Calculated properties

When Au [#225] (in tension along [110], other stresses relaxed) is calculated with r2SCAN meta-GGA (remark: not checked against measurements; so low a stress is rough, and there may be a later peak), the engineering tensile strain at the peak stress is 4.3 %.
We ran PBEsol on rescaled r²SCAN geometries on a freestanding NW (wire axis ∥ [110], D = 0.82 nm) of Ir [#225] (10 atoms per repeat) (remark: this method missed its lab check on elements' work functions) and found that its work function is 5.32 eV.
When the reaction Si-O + H2 → Si-H + H-O of one molecule with one Si-O bond in low-k organosilicate glass (SiCOH) with a 1:3 CH3:Si ratio (Si₃₀C₁₀O₅₅H₃₀ supercell) (at one 1.6 Å bond picked as typical, with the attacked Si bonded to 4 O, and the leaving O to 2 Si at an angle of 164° to the bond) is calculated with transition-state theory on r²SCAN+rVV10 (remark: not checked against measurements; the glass is a bond-switching model; no tunnelling or back reaction), the log10 of the prefactor in s⁻¹ (including the zero-point term, 25 °C) is 10.8, the log10 of the rate constant in s⁻¹ (once the molecule is beside the bond, 400 °C) is -9.6, the log10 of the rate per bond in s⁻¹ (in equilibrium with the gas at 1 bar, 400 °C) is -14.2, the log10 of the prefactor in s⁻¹ (including the zero-point term, 400 °C) is 10.9, the log10 of the rate constant in s⁻¹ (once the molecule is beside the bond, 900 °C) is -1.0 and the log10 of the rate per bond in s⁻¹ (in equilibrium with the gas at 1 bar, 900 °C) is -5.4.
When an O atom (in CH3O3S; bonded to S; accepting 2 H bonds from O; one of 2 alike) of the adsorbed product of the step OH* + MeSO3H → O3SMe* + H2O on α-Al₂O₃ (0001) (hydroxylated, bridging OH: 15.3 nm⁻²) (coverage 0.73 per nm²) is calculated with PBEsol ΔSCF on r²SCAN+rVV10 geometries (remark: not checked against measurements; the product may have lower forms), the core-level O 1s binding-energy shift (relative to O bonded to S in gaseous MeSO3H) is -2.15 eV.
We ran ωB97M-V without VV10//ωB97X-D3(BJ) on gaseous PdMe (name: methylpalladium) and found that its dipole moment is 1.72 D.
We ran ωB97M-V/SMD//B3LYP-D4 on the first intermediate in the aqueous cleavage of the Ge-H bond of Ge(SiH3)F2-H (a cluster model of SiGe) by OH⁻ (3 further explicit waters, etchant at 1 mol/L, associative path; at this point: adduct) and found that its Ge-H Wiberg bond order (bond to the leaving group) is 0.90, its intrinsic atomic orbital charge on the central Ge is 1.08 e, its intrinsic atomic orbital charge on the leaving H is -0.12 e and its Ge-O Wiberg bond order (new bond) is 0.69.
When HiPr-amd adsorbed on Cu(111) (HiPr-amd: N,N'-diisopropylacetamidine) is calculated with detailed balance with unit sticking on optB88-vdW//rev-vdW-DF2 (remark: the same calculation in rev-vdW-DF2 missed its lab check on binding energies), the log10 of the desorption rate constant in s⁻¹ (200 °C) is 5.8, the log10 of the desorption rate constant in s⁻¹ (300 °C) is 8.0 and the log10 of the desorption rate constant in s⁻¹ (400 °C) is 9.5.
When a C atom (in C5H7O2; bonded to O and 2 C; one of 2 alike) of reacted acetylacetone (enol) (split into C5H7O2 (on Si) and H (on O)) on amorphous SiO₂ after drying, with 1.4 free OH/nm² and exposed, strained Si centers (coverage 0.69 per nm²) is calculated with r²SCAN ΔSCF on r²SCAN+rVV10 geometries (remark: its lab check passed, but had no case like this; one small patch, and a learned potential made the glass; the surface is metastable, as it has a lower form; other products may be lower; less sure, as electrons probably drifted into a level that the hole pulls down), the core-level C 1s binding energy (from the vacuum level of the adsorbate-free surface, calibrated to one measured line) is 293.61 eV.
We ran LDA on r²SCAN+rVV10 geometries on an orthorhombic (Pca2_1) Hf₀.₅Zr₀.₅O₂(111) ferroelectric capacitor with Ru(0001) electrodes at zero bias (6 cation planes thick, ordered alloy, hcp Ru strained to fit the film, abrupt single-domain model, polarization counted from cubic fluorite, with 1/2 H added for each outermost cation at its top interface) (remark: not checked against measurements; such voltages were far off in lab checks, mostly with the wrong sign) and found that its built-in voltage (top electron barrier minus bottom, at zero displacement field) is -0.04 V.
We ran PBEsol on r²SCAN+rVV10 geometries on a shorted capacitor of tetragonal (P4mm) BaTiO3 (001) between Ni-ended NiAl(001) electrodes (17 cation planes thick, ending in TiO2, CsCl-type NiAl strained to fit the film, abrupt single-domain model) (remark: the same calculation in r2SCAN+rVV10 missed its lab check; carriers spilled into the film in r2SCAN+rVV10, so barriers and fields reflect a pinned band edge, not the interface; includes any change in the interface's bonding) and found that its change in the electron barrier on polarization switching (pointing away from the electrode minus toward it) is 0.31 eV.
We ran TASK on an N vacancy near the interface of pseudomorphic Al0.25Ga0.75N on GaN(0001) (3.5 Å into the Al0.25Ga0.75N from interface 1, the Ga face, (0001), of GaN against Al0.25Ga0.75N, at a site bonded to 1 Al + 3 Ga) (remark: one site in one model; the same calculation in HSE06 missed its lab check) and found that its effective correlation energy U (charge +2) is -0.33 eV, its effective correlation energy U (charge +1) is 2.86 eV and its effective correlation energy U (charge 0) is 0.16 eV.
We ran r²SCAN+rVV10 on a single Mo adatom on bare MgO(100) (remark: this method missed its lab check on barriers) and found that its hopping diffusion barrier in the easiest direction is 0.150 eV.
When aqueous [Cu(C3H4N2)(OH)] (linear, singlet, ligand bound by 1 ring N, protonated at ring N; ligand, in any protonation state: imidazole) is calculated with ωB97M-V/SMD//B3LYP-D4 with no outer waters, the HOMO energy is -8.851 eV, the LUMO energy (may be a diffuse state) is 0.852 eV, the continuum solvation energy is -99.1 kJ/mol and the dipole moment is 13.74 D.
When the reaction Sc(C2H4)I2* → ScI2* + C2H4* on Al/Sc-terminated Al3Sc(111) is calculated with rev-vdW-DF2 (remark: this method missed its lab check), the activation barrier from the adsorbed reactant is 0.51 eV.
We ran PBE0-D3(BJ) on gaseous Te(OH) and found that its Te-O distance (centre to ligand) is 1.952 Å, its intrinsic atomic orbital charge on the central Te is 0.37 e and its Bader charge on the central Te is 0.52 e.
When the mean line of the regular O atoms inside the amorphous Al2O3 in a stack of orthorhombic-phase (100) HfO₂ on top of a-Al₂O₃ is calculated with PBEsol ΔSCF on HSE06 geometries (remark: one small model of the interface; the band offset between the layers probably has the wrong sign), the core-level O 1s binding-energy shift (relative to the mean line inside the orthorhombic HfO2) is 0.74 eV.
When the reaction Mg (adatom) + Al (top layer) → Mg (top layer) + Al (adatom) (an adatom's exchange into the top layer) on clean AlN(101̄0) surface (1.23 nm² cell) is calculated with r²SCAN+rVV10 (remark: not checked against measurements), the activation barrier (from an intermediate) is 1.66 eV and the reverse barrier is 1.23 eV.
When an adlayer of MoCp on Si-terminated hexagonal MoSi2(10-11) (1.78 nm² cell) is calculated with rev-vdW-DF2 (remark: not checked against measurements), the mean formation energy per adsorbate (0.6 per nm², against Mo(s), CH4(g) and H2(g)) is 4.26 eV, the mean formation energy per adsorbate (1.1 per nm², against Mo(s), CH4(g) and H2(g)) is 4.31 eV and the mean formation energy per adsorbate (1.7 per nm², against Mo(s), CH4(g) and H2(g)) is 4.34 eV.
When the reaction Ga(C2H5)3(g) + H* → Ga(C2H5)2* + C2H6(g) (exchange with a surface group; the molecule's C atom bonds to the surface group's H atom, and the rest of the molecule stays on the surface) at a surface P atom on H-covered InP(001)-2×2 (one H on each dimer, 1.39 nm² cell) is calculated with r²SCAN+rVV10, the zero-point correction to the activation barrier (from the adsorbed state) is -0.05 eV, the zero-point correction to the transition-state energy (relative to the separated reactants) is -0.05 eV, the zero-point correction to the adsorption energy before reaction is -0.01 eV and the zero-point correction to the reaction energy (from the separated reactants to the separated products) is 0.08 eV.
We ran PBEsol on r²SCAN geometries on diffusion of Ta-site W via Ta vacancies in N₃Ta₄ [#139] (an ordered alloy) (remark: not checked against measurements; a lower path may be missing; activation energies built on it missed their lab check) and found that its migration barrier (within the (001) plane) is 4.08 eV, its upper bound on the migration barrier (in all three dimensions) is 5.33 eV and its top of the highest hop in which the guest moves (above the lowest guest-vacancy pair) is 3.70 eV.
We ran r²SCAN ΔSCF on HSE06 geometries on an N atom (bonded to 4 Ga at 1.89 to 2.05 Å; 4.7 Å from the defect's centre; 1.2 Å into the GaN from the interface at the N face (000-1) of GaN) at an N vacancy (charge +3; 5.9 Å into the GaN from the interface at the N face (000-1) of GaN) in a stack of SiO₂/GaN system (polar GaN orientations) (remark: atoms' shifts narrowly missed their lab check; one small model of the interface; not converged with the cell's size) and found that its core-level N 1s binding-energy shift (relative to the mean line inside the GaN without the defect) is 0.40 eV.
We ran PBEsol + Landauer transport on the Mo (bcc)/Ru₂Al₃ (Os₂Al₃ prototype) junction with both layers (110)-oriented (listed from the bottom up, matched at 13:3 surface cells, strained by up to 2.3%, each crystal's close-packed rows turned from the last one's by 1°) (remark: the same calculation in r2SCAN missed its lab check on sharp joins of pure metals; an idealized interface) and found that its specific resistance is 2.40 fΩ m², its mean electron reflection probability (incident from the lower Mo) is 77.6 %, its mean electron reflection probability (incident from the upper Ru2Al3) is 49.4 % and its Landauer conductance per area is 0.2648 ×10¹⁵ S/m².
When interstitial Cl in Al2Lu [Fd-3m] is calculated with RPBE (remark: not checked against measurements), the formation energy relative to that of Cl's most stable site (extreme Al-rich limit, where a native defect costs no energy) is 2.22 eV, the formation energy relative to that of Cl's most stable site (extreme Lu-rich limit, where a native defect costs no energy) is 1.55 eV and the formation energy relative to that of Cl's most stable site (chemical potentials midway between their two extremes) is 1.22 eV.
When the A step (close-packed, with a square microfacet) on the (111) surface of NiSi2 (fluorite structure, unreconstructed, terrace ending in a whole Si-Ni-Si layer, one layer high, from the vicinal (113) surface with terraces 5.5 Å wide, second lowest-energy edge termination in PBEsol at midway chemical potentials, whose least coordinated atom is Si with 5 neighbours, with 1 more Si atom per period than the crystal and its terraces would have) is calculated with r²SCAN+rVV10 on rescaled PBEsol geometries (remark: such dipoles came out smaller than the few measured ones), the step dipole moment per period (positive if it lowers the work function) is -0.117 D.